Calculated properties

Ni2GeSi(010) surface (P21/m), 3.4 Å film | DFT-LDA | density of states within about 0.2 eV of the Fermi energy 0.635 states/eV per atom
YCo2B2 (I4/mmm) | DFT (PBE) | density of states within about 0.2 eV of the Fermi energy 0.340 states/eV per atom
CaBi2, slab cut parallel to the (001) plane, about 9 Å thick, with Ba for the outermost Ca | DFT (PBEsol) (remark: doubtful) | density of states within about 0.2 eV of the Fermi energy 0.442 states/eV per atom
beta-Nb2N (P-31m) | DFT (PBE) | density of states within about 0.2 eV of the Fermi energy 0.403 states/eV per atom
TiVO4 (Cmmm) | r2SCAN meta-GGA | density of states within about 0.2 eV of the Fermi energy 0.440 states/eV per atom | spin polarization near EF 100 % | highest spin moment of any atom 0.796 Bohr magnetons
RuMo(11-20) surface (R-3m), 9.7 Å film | DFT (PBEsol) | density of states within about 0.2 eV of the Fermi energy 1.104 states/eV per atom
YAlGe(100) surface (Cmcm), 4.1 Å film | DFT-LDA | density of states within about 0.2 eV of the Fermi energy 0.433 states/eV per atom
hcp Pd | revPBE | density of states within about 0.2 eV of the Fermi energy 2.284 states/eV per atom | mean Fermi speed 2.322 10⁵ m/s
HfGa(11-20) surface (P-6m2), 9.4 Å film | DFT-LDA | density of states within about 0.2 eV of the Fermi energy 0.885 states/eV per atom
FeB-type HfSi(010) surface (Pnma), 5.6 Å film | DFT (PBE) | density of states within about 0.2 eV of the Fermi energy 0.361 states/eV per atom
CoSi2, slab cut parallel to the (111) plane, about 12 Å thick | PW91 | density of states within about 0.2 eV of the Fermi energy 0.529 states/eV per atom
alpha-ZrSi (Pnma), (100) surface, 6.9 Å film | DFT (PBEsol) | density of states within about 0.2 eV of the Fermi energy 0.558 states/eV per atom
WMoN2(11-20) surface (P3m1), 4.2 Å film | DFT-LDA | density of states within about 0.2 eV of the Fermi energy 0.480 states/eV per atom
Cs2TaCl6 (Fm-3m), (111) surface, 12.3 Å film | DFT (PBE) | density of states within about 0.2 eV of the Fermi energy 1.044 states/eV per atom
HfTi3N4(010) surface (C2/m), 7.7 Å film | DFT (PBE) | density of states within about 0.2 eV of the Fermi energy 0.570 states/eV per atom
L12 Pt3Zn(111) surface (Pm-3m), 8.9 Å film | DFT (PBEsol) | density of states within about 0.2 eV of the Fermi energy 0.918 states/eV per atom
HfTiC2(110) surface (P4/mmm), 8.9 Å film | LDA (VWN) | density of states within about 0.2 eV of the Fermi energy 0.179 states/eV per atom
RuIr(11-20) surface (R-3m), 5.4 Å film | r2SCAN meta-GGA | density of states within about 0.2 eV of the Fermi energy 1.123 states/eV per atom
TiTaSi2 (Immm) | DFT-LDA | density of states within about 0.2 eV of the Fermi energy 0.485 states/eV per atom | mean Fermi speed 5.408 10⁵ m/s
NiFe (R-3m), (11-20) surface, 3.8 Å film | DFT (PBE) | density of states within about 0.2 eV of the Fermi energy 1.111 states/eV per atom | spin polarization near EF -73.46 % | highest spin moment of any atom 2.915 Bohr magnetons
PtNiGe2 (P21/m), (010) surface, 7.2 Å film | DFT (PBEsol) | density of states within about 0.2 eV of the Fermi energy 0.500 states/eV per atom
4Hb-TaSe2, 2D sheet, 5 layers | r2SCAN meta-GGA | density of states within about 0.2 eV of the Fermi energy 0.558 states/eV per atom
β-tin-type InSb(100) surface (I-4m2), 14.5 Å film | DFT (PBEsol) | density of states within about 0.2 eV of the Fermi energy 0.473 states/eV per atom
TiRh (R-3m) | AM05 | density of states within about 0.2 eV of the Fermi energy 1.002 states/eV per atom | mean Fermi speed 4.195 10⁵ m/s